First-principles data

Task: estimate the HSE12s result for the Ag-Cu compound Ag₉Cu in Pmmm.
Answer: computed band gap E_g 0.00 eV

Task: estimate the rev-vdW-DF2 result for a neutral Ga antisite on the Rh site in LiRh₄GaO₈ (lithium rhodium gallium oxide) in F4̄3m (56-site supercell).
Answer: computed maximum gap around the Fermi energy 0.725 eV and computed energy gap between occupied and unoccupied states 0.725 eV

Q: What does PBEsol+DMFT give for a (110) slab of Rh-Co compound RhCo₃ in P4/mmm (5.4-Å-thick slab)?
A: The largest long-lived d-shell local moment in the paramagnetic state is 1.360 μB, the largest unscreened (instantaneous) d-shell local moment is 1.814 μB and the m*/m_band is 3.247.

Q: What does PBEsol+DMFT give for the Ir-Co compound Ir₂Co in I4/mmm?
A: The largest long-lived d-shell local moment in the paramagnetic state is 0.582 μB, the largest unscreened (instantaneous) d-shell local moment is 1.592 μB and the m*/m_band is 1.546.

Q: What does LDA give for the Cr-Ru-Be-Sn compound Cr₄Ru₈BeSn₃ in Pm3̄m (remark: not the ground state)?
A: The MAE per atom (> 0 for easy axis) is 0.000 meV per atom, the magnetocrystalline anisotropy energy density (positive for an easy axis) is 0.000 MJ/m³, the m_L (most magnetic element) is 0.000 μB, the CrRu₂Sn–CrRu₂Be mixing energy (Fm3̄m endmembers as reference) is 38.93 meV per atom, the Voigt-Reuss-Hill Poisson ratio ν_VRH is 0.328 and the isotropic aggregate V_P is 6.076 km s⁻¹.

Task: estimate the PBEsol result for a (112̄0) slab of Mg₂CdZnO₄ (magnesium cadmium zinc oxide) in P3m1 (6.7-Å-thick slab).
Answer: surface energy 1.06 J/m^2

Q: What does PET-OMat-S (machine-learned potential) give for In incorporated on the Zn sublattice in ZnPd₇Sb₂As₂ in C2/m (on 1 of 4 sublattice sites)?
A: The substitution energy E_sub is -0.42 eV.

Task: estimate the LDA result for the (11-20) surface of CsSrSbBr6 in P312 (15.2 Å film) (remark: doubtful: it includes the strain energy of another functional's geometry).
Answer: surface energy 0.17 J/m^2

Q: What does WC give for the (0001) surface of EuOF in R-3m (6.4 Å film)?
A: The average DOS within approximately ±0.2 eV of the Fermi level is 2.095 states/eV per atom, the degree of spin polarisation around E_F is 100 % and the maximum site-projected spin moment is 6.135 μB.

Task: estimate the GFN1-xTB (tight binding) result for a neutral vacant Se site (site 3 of 4) in WTiMo₂Se₈ (tungsten titanium molybdenum selenide) in Imm2 (24-site supercell).
Answer: average DOS within approximately ±0.4 eV of the Fermi level 0.495 states/eV per atom

Task: estimate the r2SCAN result for a neutral vacant Y site in Y-Au-Al compound YAu₆Al in C2/m (32-site supercell).
Answer: average DOS within approximately ±0.4 eV of the Fermi level 0.300 states/eV per atom

Task: estimate the r2SCAN result for a (110) slab of TaRuO₄ (tantalum ruthenium oxide) in I4₁md (7.2-Å-thick slab).
Answer: magnetization M 0.17 μ_B/atom

Q: What does HSE06 give for a film, in (100) orientation, of Y-Au compound YAu (~11 Å thick)?
A: The average DOS within approximately ±0.2 eV of the Fermi level is 0.560 states/eV per atom.

Q: What does SevenNet-0 (machine-learned potential) give for In2MnNiO6 in P21/c?
A: The volume per atom is 10.9 Å³/atom.

Q: What does r2SCAN give for a (100) slab of Mg₃Hf₂TiN₆ (magnesium hafnium titanium nitride) in C2/m (19.8-Å-thick slab)?
A: The valence band maximum below the vacuum level is 4.03 eV.

Q: What does r2SCAN give for a (010) slab of Cs₂AgVS₄ (cesium silver vanadium sulfide) in Fddd (17.4-Å-thick slab)?
A: The E_vac − E_CBM is 3.64 eV.

Task: estimate the r2SCAN result for La substituting for Y in Y2MnS4 in I41/amd (1 in 8).
Answer: computed maximum gap around the Fermi energy 1.442 eV and computed energy gap between occupied and unoccupied states 1.442 eV

Task: estimate the HSE06 result for a neutral vacant Sr site (site 2 of 2) in AuSr₄N₂I in R3̄m (32-site supercell).
Answer: computed energy gap between occupied and unoccupied states 0.147 eV, cell spin magnetic moment 2 μB and maximum site-projected spin moment 0.651 μB

Task: estimate the r2SCAN result for a neutral C vacancy (next to 4 Si) in WSi2C3 in P3m1 (24-atom cell).
Answer: average outward displacement of the defect's nearest neighbors 0.219 Å and maximum displacement of a host atom from its unrelaxed position 0.625 Å

Q: What does N12-SX give for a (001) slab of Mg₄VO₅ (magnesium vanadium oxide) in I4/m (6.4-Å-thick slab) (remark: not the ground state)?
A: The magnetization M is 0.30 μ_B/atom.

Q: What does r2SCAN give for a neutral Se vacancy (next to 1 Ta and 2 Zr) in a sheet of HfZrTa2Se8 (36-atom cell) (remark: doubtful)?
A: The work function Φ is 5.00 eV.

Task: estimate the r2SCAN result for a neutral Se-on-S antisite in Cd2Hg2SSe3 in R3m (32-atom cell).
Answer: average outward displacement of the defect's nearest neighbors 0.076 Å and maximum displacement of a host atom from its unrelaxed position 0.080 Å

Task: estimate the HSE06 result for a (001) slab of Ti-Rh compound Ti₂Rh₃ in I4/mmm (7.5-Å-thick slab).
Answer: computed band gap E_g 0.00 eV

Q: What does HSE06 give for a (001) slab of Ba₂CoN₂ (barium cobalt nitride) in I4/mmm (19.0-Å-thick slab) (remark: doubtful)?
A: The computed band gap E_g is 0.83 eV.

Q: What does r2SCAN give for Br incorporated on the Te sublattice in La₄SbAs₂Te in P2/m (on 1 of 4 sublattice sites)?
A: The substitution energy E_sub is 0.05 eV.

Q: What does HSE06 give for a (110) slab of LaRhGe (lanthanum rhodium germanide) in I4₁md (6.1-Å-thick slab)?
A: The computed band gap E_g is 0.00 eV.

Task: estimate the PET-OMat-S (machine-learned potential) result for a neutral Co vacancy in Co4PtNi4 in I4/mmm (27-atom cell, from the pure elements).
Answer: defect formation energy 1.71 eV

Q: What does r2SCAN give for neutral H in an interstitial position in Y-Pd-Al compound YPdAl₅ in P4/mmm (vs. pure elements, 28 atoms/cell)?
A: The defect formation energy is 0.19 eV.

Q: What does r2SCAN give for Al₃Ga₄P₃Sb₄ in R3m?
A: The cell parameter a is 4.146 Å and the lattice parameter c is 71.23 Å.

Q: What does WC give for AlSiCN in P3m1?
A: The volume per atom is 10.5 Å³/atom.

Task: estimate the LDA result for a (010) slab of Fe-Ni compound Fe₃Ni₄ in Immm (8.8-Å-thick slab) (remark: doubtful: it includes the strain energy of another functional's geometry).
Answer: surface energy 3.36 J/m^2

Q: What does rev-vdW-DF2 give for a (010) slab of La-Ir-In compound LaIrIn₂ in Cmcm (15.3-Å-thick slab)?
A: The work function Φ is 3.32 eV.